Simulation summary

L12 MnPt3 (space group Pm-3m), Sn substituting for Pt, 1 in 24 by r2SCAN → density of states within about 0.4 eV of the Fermi level 0.587 states/eV per atom, spin polarisation near the Fermi level 16.34 %, net spin moment of the cell 35.45 μB, largest spin moment on one atom 4.144 μB
TaW3Se8 (space group P-6m2), Mo substituting for W (site 2 of 2), 1 in 9 by rev-vdW-DF2 → density of states within about 0.4 eV of the Fermi level 0.234 states/eV per atom
A15 Nb<sub>3</sub>Te, As<sub>Nb</sub>, with 4.17% arsenic by r2SCAN → density of states within about 0.4 eV of the Fermi level 0.521 states/eV per atom
YB6 (space group Pm-3m) by r2SCAN → density of states within about 0.4 eV of the Fermi level 0.117 states/eV per atom
Zr4CO (space group Pnc2) by MS-PBEl → density of states within about 0.4 eV of the Fermi level 0.719 states/eV per atom
Ni7AgB4 (space group Amm2), far pair by r2SCAN+SOC → density of states within about 0.4 eV of the Fermi level 0.538 states/eV per atom
Pd8Te7Cl (space group Pmm2), middle pair by r2SCAN → density of states within about 0.4 eV of the Fermi level 0.532 states/eV per atom
TiNb2Al9 (space group Fmmm), Ge substituting for Al (site 4 of 4), 1 in 27 by HISS → density of states within about 0.4 eV of the Fermi level 0.195 states/eV per atom
Al<sub>4</sub>CuRu (space group #125) by HSE06 → density of states within about 0.4 eV of the Fermi level 0.338 states/eV per atom
Si<sub>3</sub>Ti<sub>5</sub> (space group #193) by r2SCAN+rVV10 → density of states within about 0.4 eV of the Fermi level 0.638 states/eV per atom
Ni4Pd3Al (space group Fmmm) by GAM (remark: doubtful) → density of states within about 0.4 eV of the Fermi level 1.160 states/eV per atom
Ru2CoNi (space group P-6m2) by PBEsol → density of states within about 0.4 eV of the Fermi level 1.240 states/eV per atom, spin polarisation near the Fermi level 6.73 %, largest spin moment on one atom 0.957 μB
δ-MoN (space group #186), La<sub>Mo</sub> (site 1 of 2), 1 out of 16 by HSE06 → density of states within about 0.4 eV of the Fermi level 0.301 states/eV per atom
Ge<sub>3</sub>Lu<sub>5</sub>O (space group #193), neutral V<sub>O</sub>, 36-atom supercell by AM05 → density of states within about 0.4 eV of the Fermi level 0.378 states/eV per atom
Sr2AuIn6 (space group P-3) by rMS-RPBEl → density of states within about 0.4 eV of the Fermi level 0.466 states/eV per atom
Cu<sub>2</sub>ZnZr<sub>2</sub> (space group #127), Li<sub>Zn</sub>, 1 out of 6 by r2SCAN → density of states within about 0.4 eV of the Fermi level 0.852 states/eV per atom
AsCa<sub>2</sub>Rh<sub>3</sub> (space group #166), neutral V<sub>Ca</sub>, 24-atom supercell by HISS → density of states within about 0.4 eV of the Fermi level 0.355 states/eV per atom
Si<sub>8</sub>Ti<sub>7</sub>V (space group #47), Al<sub>Si</sub> (next to 4 Si, 7 Ti and 1 V), 1 out of 16 by PBEsol → density of states within about 0.4 eV of the Fermi level 0.629 states/eV per atom
YPt2Ge (space group P63/mmc), Pd substituting for Pt, 1 in 16 by rev-vdW-DF2 → density of states within about 0.4 eV of the Fermi level 0.407 states/eV per atom
S<sub>2</sub>Sc<sub>3</sub>Te<sub>2</sub> (space group #2), Se<sub>S</sub>, 1 out of 10 by HSE06 → density of states within about 0.4 eV of the Fermi level 0.259 states/eV per atom
Cu<sub>2</sub>GaNiSc<sub>4</sub> (space group #166), neutral V<sub>Ga</sub>, 32-atom supercell by r2SCAN → density of states within about 0.4 eV of the Fermi level 0.659 states/eV per atom
Nb<sub>3</sub>Te<sub>4</sub> (space group #176) by rev-vdW-DF2 → density of states within about 0.4 eV of the Fermi level 0.475 states/eV per atom
Pd<sub>7</sub>PtRu (space group #44) by r2SCAN (remark: doubtful) → density of states within about 0.4 eV of the Fermi level 0.975 states/eV per atom, largest spin moment on one atom 2.445 μB, energy of mixing from RuPt8 and RuPd8 in the I4/mmm structure -10.64 meV/atom
In<sub>4</sub>Sc<sub>4</sub>Y<sub>5</sub> (space group #87) by r2SCAN → density of states within about 0.4 eV of the Fermi level 0.982 states/eV per atom
As<sub>4</sub>Rh<sub>6</sub>Sc (space group #187), neutral V<sub>As</sub> (6-fold site), 33-atom supercell by HSE06 (remark: doubtful: the average over energy may be far from the value at the Fermi level itself, and can even change the other way) → density of states within about 0.4 eV of the Fermi level 0.352 states/eV per atom
TiGaAl (space group I41/amd), Nb substituting for Ti, 1 in 8 by PBEsol → density of states within about 0.4 eV of the Fermi level 0.461 states/eV per atom
LaRhGa5 (space group P4/mmm) by v2-sregTM → density of states within about 0.4 eV of the Fermi level 0.344 states/eV per atom
WMo3 (space group Pm-3n) by HSE06 → density of states within about 0.4 eV of the Fermi level 0.404 states/eV per atom
BaMg<sub>2</sub>PtSi (space group #107), neutral Si<sub>i</sub>, 25-atom supercell by r2SCAN+SOC (remark: doubtful: the average over energy may be far from the value at the Fermi level itself, and can even change the other way) → density of states within about 0.4 eV of the Fermi level 0.375 states/eV per atom
Co<sub>4</sub>Pt<sub>5</sub>Zn (space group #123) by r2SCAN → density of states within about 0.4 eV of the Fermi level 0.736 states/eV per atom, spin polarisation near the Fermi level -61.10 %, largest spin moment on one atom 2.143 μB
AuPd<sub>3</sub>Sb<sub>6</sub>Sn<sub>2</sub> (space group #148), Cu<sub>Pd</sub>, 1 out of 6 by HSE06 → density of states within about 0.4 eV of the Fermi level 0.377 states/eV per atom
Mg2Th (space group Fd-3m), neutral Mg-on-Th antisite, 24-atom cell by MS-PBEl → density of states within about 0.4 eV of the Fermi level 0.942 states/eV per atom